Calculated properties

adsorbed atomic H on Si-terminated, (112)-oriented tetragonal MoSi2 predosed with O to a coverage of 7.3 × 10¹⁴ atoms/cm², 1.24 nm² cell by rev-vdW-DF2 (remark: the surface itself rearranges; the layer rearranges into a lower form than its reference; may include a further rebuilding of the surface) => shortest bond from adsorbate H to surface Si 1.74 Å, shortest bond from adsorbate H to surface Mo 1.83 Å
β-trisilicon tetranitride (space group P63/m), C-Ti pair (C_Si–Ti_Si), net spin 1 μB at charge -1 and 0 μB at charge -2, in a metastable form at charge -2 by HISS (remark: it has rearranged away from the named sites; a lower electronic state was found; one vibration describes it poorly; such values missed their lab check) => Huang Rhys factor (charge -1, from the geometry of charge -2) 60, effective phonon energy (charge -1, along the -1/-2 configuration coordinate) 36 meV, Huang Rhys factor (charge -2, from the geometry of charge -1) 39, effective phonon energy (charge -2, along the -1/-2 configuration coordinate) 38 meV, emission width at 0 K (hole capture at charge -2) 0.58 eV
amorphous gallium-zinc oxide (1:1 Ga:Zn), O atom (bonded to 2 Ga and 2 Zn; 3.38 Å from the defect) at an O vacancy holding two H (charge +2; as one H on metal and a hydroxyl; the missing O was bonded to 2 Ga and 1 Zn; nearest metals Ga at 1.5 Å, Zn at 2.4 Å, Ga at 2.5 Å, Zn at 3.1 Å and Zn at 3.3 Å) by r2SCAN (remark: such values missed their lab check; a learned potential made the glass; the sign means little, as η is near 1) => quadrupole coupling C_Q of ¹⁷O -1.93 MHz, field-gradient asymmetry η 0.98
Ge vacancy with added H near the interface of pseudomorphic Si0.5Ge0.5 on Si(001), 3.5 Å into the Si0.5Ge0.5 from interface 1 by r2SCAN (remark: one site in one model; a nearby site is lower; a lower state of another sort isn't counted; not checked against measurements) => binding energy (positive if bound) relative to interstitial H 8.1 Å into the Si0.5Ge0.5 (Fermi level at the VBM of Si0.5Ge0.5) 2.03 eV
ZrCp(NMe2)3 adsorbed on fluorinated bixbyite In2O3(111), with 3.4 bridging F per nm², coverage 0.56 per nm², intact by ωB97M-V//r²SCAN+rVV10 (remark: not checked against measurements; a bond of the surface opens) => adsorption energy (negative if bound) -2.89 eV
ferroelectric orthorhombic zirconium(IV) oxide, Re substituting for Zr by r2SCAN => distance from the Re atom to its nearest neighbour, O (charge -5) 2.03 Å, displacement of the Re atom from the lattice site (charge -5) 0.97 Å
pristine hexagonal La2O3(0001), O atom (bonded to C, and to La of the surface; one of 3 alike) of intact adsorbed Mo(CO)6, coverage 0.83 per nm² by HSE06 ΔSCF on r²SCAN+rVV10 geometries (remark: its lab check passed, but had no case like this; a bond of the surface opens; a little less sure, as it converged slowly) => core-level O 1s binding energy (from the vacuum level of the adsorbate-free surface, calibrated to one measured line) 537.66 eV
bare Ir(111), Cl atom (in Cl4W; bonded to W) of the adsorbed product of the step WCl5 → WCl4* + Cl*, coverage 0.98 per nm² by r²SCAN ΔSCF on r²SCAN+rVV10 geometries (remark: not checked against measurements; the product may have lower forms) => core-level Cl 2p3/2 binding-energy shift (relative to Cl bonded to H in gaseous HCl, after adding the adsorbate-free surface's work function) -3.74 eV, initial-state part of the Cl 2p3/2 shift (relative to Cl bonded to H in gaseous HCl, after adding the adsorbate-free surface's work function) 0.23 eV, final-state (screening) part of the Cl 2p3/2 shift (relative to Cl bonded to H in gaseous HCl, after adding the adsorbate-free surface's work function) -3.97 eV
reaction Ru(acac)2(CO)2* → Ru(CH3C(O)CHC(CH2)O)(acac)(CO)2* + H* on Ru(0001) precovered with 7.5 O per nm², 1.59 nm² cell, acac: acetylacetonate by harmonic transition-state theory on r²SCAN+rVV10//rev-vdW-DF2 (remark: the same calculation in rev-vdW-DF2 missed its lab check on clean surfaces' barriers; any barrier to entering the layer is left out; may be too fast, as any rise to the separated fragments isn't counted) => log10 of the reaction probability per collision from the gas (300 °C, if the layer doesn't block it) 0.0
monoclinic HfO2 (space group P21/c), interstitial W, net spin 0 μB at charge +2 and 1 μB at charge +1 by HSE06 (remark: the host also self-traps holes; such values missed their lab check) => emission width at 0 K (hole capture at charge +1) 0.39 eV
ordered Hf0.5Zr0.5O2 (space group P-1), Rh substituting for Zr, an ordered alloy by r2SCAN => distance from the Rh atom to its nearest neighbour, O (charge +2) 1.88 Å, displacement of the Rh atom from the lattice site (charge +2) 0.22 Å, distance from the Rh atom to its nearest neighbour, O (charge -3) 2.00 Å, displacement of the Rh atom from the lattice site (charge -3) 0.90 Å, distance from the Rh atom to its nearest neighbour, O (charge -5) 1.97 Å, displacement of the Rh atom from the lattice site (charge -5) 1.33 Å
rhodium aluminide (space group Pm-3m), vacancy-mediated migration of Ga, on Al's site, paired with a vacancy of Al by optB86b-vdW on r²SCAN geometries (remark: the same calculation in r2SCAN missed its lab check) => activation energy of diffusion at a fixed vacancy concentration 1.88 eV
a 3-atom Sb cluster on 4H-SiC(0001), with one H on each top Si atom, lowest form found, unreacted with the surface by r²SCAN+rVV10 (remark: this method missed its lab check) => binding energy per atom against free atoms (positive if bound) 1.86 eV
gas-phase dissociation Sc(OH)(OiPr)2 → Sc(OH)(OiPr) + OiPr by B2GP-PLYP-D3(BJ)//ωB97X-D3(BJ) (remark: not checked against measurements) => bond dissociation energy at 0 K 5.06 eV
amorphous indium-gallium oxide (1:5 In:Ga), O atom (bonded to 3 Ga; 3.40 Å from the defect) at interstitial H (charge +1; as a hydroxyl; nearest metals Ga at 2.3 Å, Ga at 2.5 Å, Ga at 2.7 Å, In at 2.9 Å and In at 3.1 Å) by r2SCAN (remark: not checked against measurements; a learned potential made the glass; without the cell's charged background, about 0.2 eV higher per unit of positive charge; with the core hole its sign may differ) => initial-state O 1s binding-energy shift (relative to its element's mean in the defect-free film) -0.34 eV, initial-state O 1s binding-energy shift (relative to the same atom without the defect) 0.06 eV
hydroxylated rutile-SnO2(110) carrying 4.7 terminal OH nm⁻² and 4.7 bridging OH nm⁻², reaction OH* + H2O2 → OOH* + H2O (surface group's replacement), 1.29 nm² cell by transition-state theory on HSE06-D3(BJ)//r²SCAN+rVV10 (remark: not checked against measurements; a lower path may exist; sensitive to the slab's thickness) => log10 of the rate constant of crossing the barrier in s⁻¹ (from the adsorbed state, 300 °C) 2.0, log10 of the rate constant of crossing the barrier in s⁻¹ (from the adsorbed state, 400 °C) 3.5